Relaxed structures from a DFT study of Ta on Ir's site at the 1/2⟨110⟩ 60° dislocation in Ir (Fm-3m)

They can include metastable forms and reference structures, such as a clean host or a free molecule. Learned potentials proposed many of the starting structures, and made any amorphous part.

The defect in the dipole's cell (Ir629Ta), relaxed in PBEsol with the first 426 atoms held:
630
Lattice="41.2196 0 -0.6772 1.2199 26.5685 0.7014 0 0 8.1259" pbc="T T T"
Ir 24.336 1.26 -0.314
Ir 26.027 3.374 -0.24
Ir 32.51 5.323 -0.163
Ir 27.737 5.492 -0.171
Ir 22.82 5.698 -0.175
Ir 37.247 5.254 -0.142
Ir 34.148 7.5 -0.118
Ir 38.822 7.468 -0.115
Ir 29.502 7.641 -0.119
Ir 24.94 7.872 -0.109
Ir 20.484 8.04 -0.073
Ir 35.735 9.694 -0.085
Ir 40.367 9.702 -0.11
Ir 31.114 9.81 -0.072
Ir 26.536 10.019 -0.053
Ir 16.011 7.983 0.024
Ir 21.998 10.23 -0.01
Ir 28.119 12.183 -0.007
Ir 23.564 12.403 0.025
Ir 17.475 10.246 0.074
Ir 19.005 12.484 0.07
Ir 25.146 14.57 0.064
Ir 15.953 14.682 0.139
Ir 20.551 14.695 0.09
Ir 26.728 16.74 0.107
Ir 22.118 16.889 0.12
Ir 12.946 10.178 0.213
Ir 14.444 12.432 0.158
Ir 11.351 14.57 0.23
Ir 23.715 19.074 0.159
Ir 25.382 21.24 0.206
Ir 11.497 7.925 0.259
Ir 9.859 12.287 0.304
Ir 27.056 23.379 0.269
Ir 23.893 25.694 0.313
Ir 8.376 9.992 0.387
Ir 5.27 12.09 0.448
Ir 6.76 14.384 0.36
Ir 2.274 7.549 0.544
Ir 6.922 7.704 0.468
Ir 3.773 9.811 0.503
Ir 3.997 3.19 0.607
Ir 0.762 5.301 0.563
Ir 5.506 5.436 0.586
Ir 7.292 1.122 0.678
Ir 8.803 3.365 0.669
Ir 10.305 5.602 0.677
Ir 12.145 1.304 0.775
Ir 17.028 1.386 0.948
Ir 13.699 3.519 0.879
Ir 21.9 1.357 1.022
Ir 18.641 3.585 1.041
Ir 26.766 1.15 1.052
Ir 28.447 3.265 1.122
Ir 23.597 3.489 1.104
Ir 15.245 5.711 1.092
Ir 34.88 5.274 1.2
Ir 39.614 5.263 1.228
Ir 30.131 5.398 1.186
Ir 25.317 5.599 1.183
Ir 20.22 5.746 1.175
Ir 36.484 7.469 1.239
Ir 41.159 7.496 1.235
Ir 31.819 7.558 1.235
Ir 27.206 7.746 1.238
Ir 18.258 8.008 1.315
Ir 22.705 7.995 1.259
Ir 33.421 9.737 1.276
Ir 38.051 9.682 1.26
Ir 28.818 9.905 1.289
Ir 24.265 10.141 1.319
Ir 30.401 12.073 1.334
Ir 19.733 10.259 1.379
Ir 25.842 12.299 1.363
Ir 21.284 12.469 1.398
Ir 27.432 14.466 1.405
Ir 22.851 14.649 1.43
Ir 6.988 25.452 1.382
Ir 13.752 7.978 1.495
Ir 15.216 10.219 1.49
Ir 16.726 12.467 1.462
Ir 13.652 14.636 1.533
Ir 18.251 14.704 1.465
Ir 24.428 16.827 1.468
Ir 15.171 16.891 1.512
Ir 19.802 16.921 1.481
Ir 12.038 19.034 1.535
Ir 26.037 19 1.513
Ir 16.707 19.131 1.51
Ir 21.382 19.122 1.511
Ir 8.789 21.141 1.481
Ir 13.537 21.285 1.504
Ir 18.272 21.353 1.531
Ir 10.291 23.387 1.456
Ir 15.081 23.522 1.514
Ir 11.82 25.629 1.454
Ir 12.154 12.372 1.579
Ir 9.054 14.484 1.645
Ir 10.546 16.768 1.584
Ir 7.398 18.868 1.626
Ir 23.007 21.306 1.554
Ir 24.653 23.467 1.613
Ir 19.867 23.557 1.579
Ir 16.652 25.742 1.564
Ir 21.483 25.749 1.647
Ir 9.222 7.81 1.74
Ir 10.664 10.097 1.656
Ir 7.565 12.187 1.735
Ir 26.309 25.604 1.682
Ir 6.079 9.893 1.807
Ir 1.602 3.119 1.934
Ir 3.131 5.362 1.928
Ir 4.603 7.618 1.871
Ir 1.461 9.747 1.895
Ir 2.972 12.011 1.86
Ir 4.875 1.031 1.997
Ir 6.399 3.274 1.99
Ir 7.892 5.521 1.958
Ir 9.719 1.218 2.072
Ir 11.224 3.461 2.081
Ir 14.583 1.353 2.225
Ir 19.468 1.397 2.347
Ir 16.165 3.555 2.34
Ir 12.782 5.647 2.277
Ir 24.336 1.26 2.395
Ir 21.138 3.581 2.435
Ir 26.027 3.374 2.469
Ir 32.51 5.323 2.546
Ir 27.737 5.492 2.538
Ir 17.706 5.741 2.507
Ir 22.82 5.698 2.534
Ir 37.247 5.254 2.567
Ir 34.148 7.5 2.59
Ir 38.822 7.468 2.594
Ir 29.502 7.641 2.589
Ir 24.94 7.872 2.6
Ir 20.484 8.04 2.636
Ir 35.735 9.694 2.624
Ir 40.367 9.702 2.598
Ir 31.114 9.81 2.636
Ir 16.011 7.983 2.732
Ir 26.536 10.019 2.656
Ir 21.998 10.23 2.698
Ir 28.119 12.183 2.702
Ir 23.564 12.403 2.733
Ir 17.475 10.246 2.783
Ir 19.005 12.484 2.778
Ir 25.146 14.57 2.772
Ir 15.953 14.682 2.848
Ir 20.551 14.695 2.799
Ir 26.728 16.74 2.816
Ir 17.486 16.921 2.847
Ir 22.118 16.889 2.828
Ir 11.166 21.22 2.848
Ir 7.888 23.301 2.78
Ir 12.688 23.464 2.837
Ir 9.407 25.544 2.772
Ir 12.946 10.178 2.922
Ir 14.444 12.432 2.867
Ir 11.351 14.57 2.938
Ir 12.857 16.839 2.896
Ir 9.711 18.96 2.923
Ir 14.371 19.093 2.871
Ir 19.045 19.142 2.863
Ir 23.715 19.074 2.867
Ir 25.382 21.24 2.915
Ir 15.905 21.333 2.87
Ir 20.639 21.343 2.898
Ir 17.475 23.554 2.904
Ir 14.233 25.7 2.857
Ir 11.497 7.925 2.968
Ir 9.859 12.287 3.013
Ir 8.244 16.68 2.993
Ir 27.056 23.379 2.977
Ir 22.258 23.529 2.953
Ir 23.893 25.694 3.022
Ir 19.07 25.762 2.969
Ir 8.376 9.992 3.096
Ir 6.76 14.384 3.069
Ir 6.922 7.704 3.177
Ir 3.773 9.811 3.212
Ir 5.27 12.09 3.156
Ir 3.997 3.19 3.316
Ir 0.762 5.301 3.272
Ir 5.506 5.436 3.295
Ir 2.274 7.549 3.253
Ir 7.292 1.122 3.386
Ir 8.803 3.365 3.377
Ir 10.305 5.602 3.386
Ir 12.145 1.304 3.484
Ir 13.699 3.519 3.587
Ir 17.028 1.386 3.657
Ir 21.9 1.357 3.731
Ir 18.641 3.585 3.749
Ir 26.766 1.15 3.761
Ir 28.447 3.265 3.831
Ir 23.597 3.489 3.813
Ir 15.245 5.711 3.801
Ir 34.88 5.274 3.908
Ir 39.614 5.263 3.937
Ir 30.131 5.398 3.894
Ir 25.317 5.599 3.892
Ir 20.22 5.746 3.883
Ir 36.484 7.469 3.947
Ir 41.159 7.496 3.944
Ir 31.819 7.558 3.943
Ir 27.206 7.746 3.947
Ir 18.258 8.008 4.023
Ir 22.705 7.995 3.968
Ir 33.421 9.737 3.985
Ir 38.051 9.682 3.968
Ir 28.818 9.905 3.998
Ir 24.265 10.141 4.028
Ir 30.401 12.073 4.043
Ir 19.733 10.259 4.088
Ir 25.842 12.299 4.071
Ir 21.284 12.469 4.106
Ir 27.432 14.466 4.114
Ir 22.851 14.649 4.139
Ir 6.988 25.452 4.091
Ir 13.752 7.978 4.203
Ir 15.216 10.219 4.199
Ir 16.726 12.467 4.17
Ir 13.652 14.636 4.241
Ir 18.251 14.704 4.174
Ir 24.428 16.827 4.177
Ir 15.171 16.891 4.221
Ir 19.802 16.921 4.19
Ir 12.038 19.034 4.244
Ir 26.037 19 4.222
Ir 16.707 19.132 4.218
Ir 21.382 19.122 4.219
Ir 8.789 21.141 4.19
Ir 13.537 21.285 4.213
Ir 18.272 21.353 4.239
Ir 10.291 23.387 4.164
Ir 15.081 23.522 4.222
Ir 11.82 25.629 4.163
Ir 12.154 12.372 4.288
Ir 10.546 16.768 4.292
Ir 7.398 18.868 4.335
Ir 23.007 21.306 4.263
Ir 24.653 23.467 4.322
Ir 19.867 23.557 4.287
Ir 16.652 25.742 4.273
Ir 9.222 7.81 4.449
Ir 10.664 10.097 4.365
Ir 7.565 12.187 4.444
Ir 9.054 14.484 4.353
Ir 26.309 25.604 4.39
Ir 21.483 25.749 4.355
Ir 6.079 9.893 4.516
Ir 1.602 3.119 4.642
Ir 3.131 5.362 4.637
Ir 4.603 7.618 4.579
Ir 1.461 9.747 4.604
Ir 2.972 12.011 4.569
Ir 4.875 1.031 4.705
Ir 6.399 3.274 4.699
Ir 7.892 5.521 4.667
Ir 9.719 1.218 4.78
Ir 11.224 3.461 4.79
Ir 14.583 1.353 4.933
Ir 16.165 3.555 5.048
Ir 12.782 5.647 4.985
Ir 24.336 1.26 5.103
Ir 19.468 1.397 5.056
Ir 21.138 3.581 5.144
Ir 26.027 3.374 5.178
Ir 27.737 5.492 5.246
Ir 17.706 5.741 5.216
Ir 22.82 5.698 5.243
Ir 32.51 5.323 5.254
Ir 37.247 5.254 5.275
Ir 34.148 7.5 5.299
Ir 38.822 7.468 5.302
Ir 29.502 7.641 5.298
Ir 24.94 7.872 5.308
Ir 20.484 8.04 5.344
Ir 35.735 9.694 5.333
Ir 40.367 9.702 5.307
Ir 31.114 9.81 5.345
Ir 16.011 7.983 5.441
Ir 26.536 10.019 5.365
Ir 21.998 10.23 5.407
Ir 28.119 12.183 5.411
Ir 23.564 12.403 5.442
Ir 17.475 10.246 5.492
Ir 19.005 12.484 5.487
Ir 25.146 14.57 5.481
Ir 20.551 14.695 5.508
Ir 26.728 16.74 5.525
Ir 22.118 16.889 5.537
Ir 7.888 23.301 5.489
Ir 12.688 23.464 5.546
Ir 9.407 25.544 5.481
Ir 12.946 10.178 5.63
Ir 14.444 12.432 5.576
Ir 11.351 14.57 5.647
Ir 15.953 14.682 5.556
Ir 12.857 16.839 5.605
Ir 17.486 16.921 5.556
Ir 9.711 18.96 5.631
Ir 14.371 19.093 5.58
Ir 19.045 19.142 5.572
Ir 23.715 19.074 5.576
Ir 11.166 21.22 5.557
Ir 25.382 21.24 5.623
Ir 15.905 21.333 5.579
Ir 20.639 21.343 5.607
Ir 17.475 23.554 5.613
Ir 14.233 25.7 5.565
Ir 11.497 7.925 5.676
Ir 9.859 12.287 5.722
Ir 8.244 16.68 5.702
Ir 27.056 23.379 5.686
Ir 22.258 23.529 5.662
Ir 23.893 25.694 5.73
Ir 19.07 25.762 5.678
Ir 8.376 9.992 5.804
Ir 6.76 14.384 5.778
Ir 6.922 7.704 5.885
Ir 3.773 9.811 5.921
Ir 5.27 12.09 5.865
Ir 3.997 3.19 6.024
Ir 0.762 5.301 5.981
Ir 5.506 5.436 6.003
Ir 2.274 7.549 5.961
Ir 7.292 1.122 6.095
Ir 8.803 3.365 6.086
Ir 10.305 5.602 6.094
Ir 12.145 1.304 6.192
Ir 13.699 3.519 6.296
Ir 17.028 1.386 6.366
Ir 21.9 1.357 6.439
Ir 26.766 1.15 6.47
Ir 28.447 3.265 6.539
Ir 23.597 3.489 6.521
Ir 18.641 3.585 6.458
Ir 15.245 5.711 6.509
Ir 34.88 5.274 6.617
Ir 39.614 5.263 6.645
Ir 30.131 5.398 6.603
Ir 25.317 5.599 6.6
Ir 20.22 5.746 6.592
Ir 36.484 7.469 6.656
Ir 41.159 7.496 6.652
Ir 31.819 7.558 6.652
Ir 27.206 7.746 6.655
Ir 18.258 8.008 6.732
Ir 22.705 7.995 6.677
Ir 33.421 9.737 6.694
Ir 38.051 9.682 6.677
Ir 28.818 9.905 6.707
Ir 24.265 10.141 6.737
Ir 19.733 10.259 6.796
Ir 30.401 12.073 6.752
Ir 25.842 12.299 6.78
Ir 21.284 12.469 6.815
Ir 27.432 14.466 6.823
Ir 22.851 14.649 6.848
Ir 6.988 25.452 6.799
Ir 13.752 7.978 6.912
Ir 15.216 10.219 6.908
Ir 16.726 12.467 6.879
Ir 18.251 14.704 6.882
Ir 24.428 16.827 6.886
Ir 15.171 16.891 6.929
Ir 19.802 16.921 6.899
Ir 26.037 19 6.931
Ir 16.707 19.132 6.927
Ir 21.382 19.122 6.928
Ir 8.789 21.141 6.899
Ir 13.537 21.285 6.922
Ir 18.272 21.353 6.948
Ir 10.291 23.387 6.873
Ir 15.081 23.522 6.931
Ir 11.82 25.629 6.871
Ir 12.154 12.372 6.997
Ir 13.652 14.636 6.95
Ir 10.546 16.768 7.001
Ir 7.398 18.868 7.043
Ir 12.038 19.034 6.952
Ir 23.007 21.306 6.971
Ir 24.653 23.467 7.03
Ir 19.867 23.557 6.996
Ir 16.652 25.742 6.982
Ir 10.664 10.097 7.074
Ir 9.054 14.484 7.062
Ir 26.309 25.604 7.099
Ir 21.483 25.749 7.064
Ir 9.222 7.81 7.158
Ir 6.079 9.893 7.224
Ir 7.565 12.187 7.153
Ir 3.131 5.362 7.346
Ir 4.603 7.618 7.288
Ir 1.461 9.747 7.313
Ir 2.972 12.011 7.277
Ir 4.875 1.031 7.414
Ir 1.602 3.119 7.351
Ir 6.399 3.274 7.407
Ir 7.892 5.521 7.376
Ir 9.719 1.218 7.489
Ir 11.224 3.461 7.498
Ir 14.583 1.353 7.642
Ir 12.782 5.647 7.694
Ir 19.468 1.397 7.765
Ir 16.165 3.555 7.757
Ir 21.138 3.581 7.852
Ir 17.706 5.741 7.925
Ir 7.888 23.301 8.198
Ir 9.407 25.544 8.19
Ir 12.857 16.839 8.313
Ir 17.486 16.921 8.265
Ir 9.711 18.96 8.34
Ir 14.371 19.093 8.289
Ir 19.045 19.142 8.28
Ir 11.166 21.22 8.266
Ir 15.905 21.333 8.287
Ir 20.639 21.343 8.316
Ir 12.688 23.464 8.254
Ir 17.475 23.554 8.321
Ir 14.233 25.7 8.274
Ir 8.244 16.68 8.411
Ir 22.258 23.529 8.371
Ir 19.07 25.762 8.387
Ir 34.018 0.877 -0.265
Ir 29.19 1.042 -0.293
Ir 38.846 0.854 -0.188
Ir 35.644 3.058 -0.194
Ir 30.855 3.17 -0.224
Ir 40.43 3.07 -0.131
Ir 37.292 11.899 -0.064
Ir 38.826 14.128 -0.057
Ir 40.337 16.379 -0.073
Ir 41.803 18.623 -0.052
Ir 32.692 11.983 -0.032
Ir 34.264 14.152 0.002
Ir 29.71 14.352 0.037
Ir 35.823 16.338 0.025
Ir 31.29 16.512 0.082
Ir 37.296 18.565 0.127
Ir 32.868 18.655 0.141
Ir 28.342 18.902 0.157
Ir 35.218 20.867 0.213
Ir 30.17 21.05 0.206
Ir 40.239 20.876 0.271
Ir 36.833 23.006 0.33
Ir 31.901 23.16 0.281
Ir 28.73 25.499 0.338
Ir 3.665 16.476 0.443
Ir 38.462 25.212 0.424
Ir 33.599 25.278 0.364
Ir 2.172 14.211 0.516
Ir 41.776 23.062 0.469
Ir 2.465 0.951 0.604
Ir 0.671 11.951 0.553
Ir 36.433 0.848 1.118
Ir 31.605 0.945 1.074
Ir 33.253 3.095 1.146
Ir 38.035 3.05 1.187
Ir 34.991 11.922 1.309
Ir 39.591 11.911 1.266
Ir 36.544 14.116 1.334
Ir 41.106 14.158 1.254
Ir 38.091 16.322 1.338
Ir 3.982 20.988 1.339
Ir 2.131 25.277 1.275
Ir 31.986 14.239 1.375
Ir 33.557 16.403 1.414
Ir 39.544 18.613 1.399
Ir 5.485 23.212 1.388
Ir 29.015 16.633 1.451
Ir 35.083 18.57 1.482
Ir 30.621 18.789 1.505
Ir 37.779 20.845 1.557
Ir 32.577 20.937 1.576
Ir 27.766 21.152 1.564
Ir 29.468 23.277 1.629
Ir 5.95 16.578 1.71
Ir 34.341 23.041 1.657
Ir 39.307 23.033 1.727
Ir 31.158 25.389 1.701
Ir 4.466 14.286 1.793
Ir 2.842 18.654 1.85
Ir 36.014 25.24 1.757
Ir 40.906 25.235 1.847
Ir 0.048 0.886 1.906
Ir 1.387 16.412 1.886
Ir 34.019 0.872 2.447
Ir 29.189 1.041 2.416
Ir 1.525 20.94 2.446
Ir 38.847 0.853 2.519
Ir 35.643 3.059 2.515
Ir 30.853 3.17 2.485
Ir 40.428 3.069 2.578
Ir 37.292 11.898 2.645
Ir 40.345 16.38 2.634
Ir 32.692 11.983 2.676
Ir 38.827 14.125 2.655
Ir 34.264 14.155 2.711
Ir 29.71 14.352 2.745
Ir 35.825 16.346 2.735
Ir 41.807 18.63 2.653
Ir 3.058 23.123 2.667
Ir 4.563 25.36 2.692
Ir 31.289 16.512 2.791
Ir 37.307 18.584 2.809
Ir 6.395 21.055 2.807
Ir 32.863 18.653 2.851
Ir 28.34 18.901 2.866
Ir 35.212 20.866 2.926
Ir 30.158 21.052 2.92
Ir 40.246 20.88 2.968
Ir 36.818 23.008 3.039
Ir 31.891 23.164 2.992
Ir 28.731 25.499 3.047
Ir 5.108 18.753 3.078
Ir 38.456 25.209 3.131
Ir 33.587 25.28 3.072
Ir 2.173 14.211 3.225
Ir 3.666 16.475 3.152
Ir 41.786 23.067 3.178
Ir 2.464 0.951 3.312
Ir 0.671 11.953 3.262
Ir 36.433 0.847 3.829
Ir 31.605 0.944 3.785
Ir 38.035 3.049 3.896
Ir 33.252 3.096 3.85
Ir 34.991 11.923 4.017
Ir 39.59 11.912 3.973
Ir 36.545 14.118 4.043
Ir 41.106 14.159 3.963
Ir 38.091 16.337 4.036
Ir 3.974 20.987 4.046
Ir 2.134 25.279 3.981
Ir 31.986 14.239 4.083
Ir 33.557 16.402 4.123
Ir 39.545 18.622 4.11
Ir 5.485 23.212 4.097
Ir 29.015 16.633 4.16
Ir 35.085 18.57 4.186
Ir 30.621 18.79 4.218
Ir 32.575 20.935 4.264
Ir 37.785 20.86 4.314
Ir 27.766 21.152 4.272
Ir 29.467 23.277 4.34
Ir 5.951 16.577 4.419
Ir 34.336 23.042 4.36
Ir 39.317 23.042 4.442
Ir 36.007 25.242 4.44
Ir 31.158 25.387 4.412
Ir 4.466 14.287 4.503
Ir 0.049 0.887 4.613
Ir 1.387 16.411 4.595
Ir 2.842 18.649 4.559
Ir 40.908 25.24 4.559
Ir 29.189 1.042 5.125
Ir 1.528 20.939 5.14
Ir 34.019 0.876 5.159
Ir 38.846 0.853 5.227
Ir 35.643 3.057 5.224
Ir 30.855 3.17 5.194
Ir 40.43 3.07 5.287
Ir 40.341 16.379 5.34
Ir 37.292 11.9 5.354
Ir 32.692 11.982 5.384
Ir 38.826 14.129 5.364
Ir 34.263 14.153 5.42
Ir 35.824 16.345 5.447
Ir 41.804 18.635 5.364
Ir 3.055 23.124 5.377
Ir 4.564 25.36 5.402
Ir 29.71 14.352 5.454
Ir 31.29 16.513 5.499
Ir 37.305 18.567 5.49
Ir 6.394 21.055 5.514
Ir 32.869 18.657 5.56
Ir 28.341 18.902 5.575
Ir 35.21 20.875 5.633
Ir 30.166 21.05 5.633
Ir 40.244 20.888 5.668
Ir 31.897 23.158 5.703
Ir 5.106 18.753 5.788
Ir 36.835 23.018 5.755
Ir 38.463 25.213 5.841
Ir 33.596 25.278 5.781
Ir 28.731 25.499 5.756
Ir 2.171 14.212 5.933
Ir 3.665 16.476 5.862
Ir 41.778 23.072 5.887
Ir 2.466 0.952 6.021
Ir 0.671 11.951 5.971
Ir 36.432 0.844 6.536
Ir 31.609 0.942 6.492
Ir 38.035 3.048 6.605
Ir 33.251 3.099 6.561
Ir 34.992 11.924 6.726
Ir 39.591 11.912 6.683
Ir 41.105 14.158 6.672
Ir 2.137 25.28 6.688
Ir 36.546 14.123 6.751
Ir 31.986 14.239 6.792
Ir 33.558 16.403 6.831
Ir 38.087 16.356 6.753
Ir 39.548 18.653 6.821
Ir 3.969 20.986 6.757
Ir 5.481 23.21 6.807
Ir 29.016 16.633 6.869
Ir 35.097 18.567 6.894
Ir 30.622 18.786 6.924
Ta 37.743 20.822 6.993
Ir 32.66 20.944 6.984
Ir 27.767 21.151 6.982
Ir 29.468 23.275 7.048
Ir 5.951 16.578 7.128
Ir 34.356 23.048 7.072
Ir 39.294 23.022 7.143
Ir 31.157 25.388 7.12
Ir 4.466 14.286 7.211
Ir 36.029 25.219 7.162
Ir 0.049 0.887 7.322
Ir 1.384 16.411 7.304
Ir 2.839 18.652 7.269
Ir 40.943 25.261 7.273
Ir 1.466 20.932 7.846
Ir 3.038 23.113 8.083
Ir 4.557 25.356 8.111
Ir 6.397 21.056 8.223
Ir 5.106 18.755 8.496
